{"compound": "Au2InSn7", "space_group": "P1, No. 1", "method": "r²SCAN", "remark": "doubtful", "enthalpy of mixing ΔH_mix from the Ccce end members AuSn4 and AuIn4 [meV atom⁻¹]": -3.855}